Task: estimate the AM05 result for super-Cmcm InSb (+2.4% axial strain along [100] at fixed cross-section).
Answer: D(E) averaged from about 0.4 eV below to about 0.4 eV above EF 0.395 states/eV per atom

Q: What does optPBE-vdW give for Sn4Ge2Si3C3 in Cm?
A: The D(E) averaged from about 0.4 eV below to about 0.4 eV above EF is 0.192 states/eV per atom and the Ge2SiC–Sn2SiC mixing energy (P3m1 endmembers as reference) is 9.547 meV per atom.

Task: estimate the rev-vdW-DF2 result for Sc2TaNbSe8 in No. 5.
Answer: D(E) averaged from about 0.4 eV below to about 0.4 eV above EF 0.148 states/eV per atom

Q: What does DFT-HSE06 give for VRh in No. 63?
A: The D(E) averaged from about 0.4 eV below to about 0.4 eV above EF is 0.433 states/eV per atom, the polycrystalline shear modulus in the Voigt-Reuss-Hill approximation is 128.4 GPa, the VRH Young's modulus is 331.6 GPa, the ν (Hill average) is 0.291, the polycrystalline longitudinal sound velocity is 6.721 km/s and the speed of sound (shear waves, polycrystal) is 3.650 km/s.

Q: What does DFT-r2SCAN give for Sn2C9Si in No. 156 (remark: doubtful: this method may have relaxed the cell to another structure than the given one)?
A: The D(E) averaged from about 0.4 eV below to about 0.4 eV above EF is 0.180 states/eV per atom.

Task: estimate the DFT-HSE06 result for Ca2Ag3AuIn2 in No. 115.
Answer: D(E) averaged from about 0.4 eV below to about 0.4 eV above EF 0.347 states/eV per atom, highest Γ-point phonon frequency of the simulation cell 198.8 1/cm and CaAg2In–CaAu2In mixing energy (Fm-3m endmembers as reference) -4.617 meV per atom

Q: What does DFT-PBEsol give for In2Sb in P63/mmc?
A: The D(E) averaged from about 0.4 eV below to about 0.4 eV above EF is 0.378 states/eV per atom.

Task: estimate the rMS-RPBEl result for GeSi5C5Sn in P3m1 (at 5 GPa).
Answer: D(E) averaged from about 0.4 eV below to about 0.4 eV above EF 0.113 states/eV per atom

Q: What does HSE12s give for LaY3Ag2 in No. 123?
A: The D(E) averaged from about 0.4 eV below to about 0.4 eV above EF is 0.874 states/eV per atom.

Q: What does DFT (LDA) give for VCo in No. 65?
A: The D(E) averaged from about 0.4 eV below to about 0.4 eV above EF is 1.212 states/eV per atom.

Q: What does DFT-PBEsol give for NbIr3 in P63/mmc?
A: The D(E) averaged from about 0.4 eV below to about 0.4 eV above EF is 0.408 states/eV per atom.

Task: estimate the DFT (LDA) result for TiSe in No. 62.
Answer: D(E) averaged from about 0.4 eV below to about 0.4 eV above EF 0.616 states/eV per atom

Q: What does OFR2 give for Y6Sb3Te2Se in C2/m?
A: The D(E) averaged from about 0.4 eV below to about 0.4 eV above EF is 0.387 states/eV per atom and the Y2SbTe–Y2SbSe mixing energy (P4/mmm endmembers as reference) is -3.097 meV per atom.

Task: estimate the rSCAN result for CuPdAu7 in No. 149.
Answer: D(E) averaged from about 0.4 eV below to about 0.4 eV above EF 0.294 states/eV per atom

Task: estimate the DFT-r2SCAN result for NbTiS4 in P-1.
Answer: D(E) averaged from about 0.4 eV below to about 0.4 eV above EF 0.454 states/eV per atom

Task: estimate the PBEsol+SOC result for Ti4Co7Ni in P2/m.
Answer: D(E) averaged from about 0.4 eV below to about 0.4 eV above EF 1.410 states/eV per atom

Task: estimate the DFT-PBEsol result for SrCa3Ag6Al2 in R3m.
Answer: D(E) averaged from about 0.4 eV below to about 0.4 eV above EF 0.507 states/eV per atom

Task: estimate the HSE12s result for Fe6Co3SiGe2 in C2/m.
Answer: D(E) averaged from about 0.4 eV below to about 0.4 eV above EF 0.292 states/eV per atom, spin polarization P close to the Fermi level -15.59 % and maximum spin magnetic moment on a single atom 3.465 μB

Task: estimate the DFT-r2SCAN result for HfZrAu4Cu2Zn4 in No. 12.
Answer: D(E) averaged from about 0.4 eV below to about 0.4 eV above EF 0.465 states/eV per atom and highest Γ-point phonon frequency of the simulation cell 203.2 1/cm

Q: What does DFT-r2SCAN give for V3Ta2WC6 in No. 99?
A: The D(E) averaged from about 0.4 eV below to about 0.4 eV above EF is 0.456 states/eV per atom.

Task: estimate the LDA (VWN) result for Y6InBiO2 in Fm-3m.
Answer: D(E) averaged from about 0.4 eV below to about 0.4 eV above EF 0.860 states/eV per atom

Q: What does optPBE-vdW give for MoRh in No. 123?
A: The D(E) averaged from about 0.4 eV below to about 0.4 eV above EF is 0.697 states/eV per atom.

Task: estimate the optB86b-vdW+SOC result for MnFeSi4 in No. 123.
Answer: D(E) averaged from about 0.4 eV below to about 0.4 eV above EF 0.539 states/eV per atom, maximum spin magnetic moment on a single atom 0.307 μB and highest atom-resolved orbital moment mL in absolute value 0.002 μB

Q: What does WC give for Mn5Hg3S8 in No. 156 (remark: not the ground state)?
A: The D(E) averaged from about 0.4 eV below to about 0.4 eV above EF is 0.106 states/eV per atom, the spin polarization P close to the Fermi level is -25.94 % and the maximum spin magnetic moment on a single atom is 4.595 μB.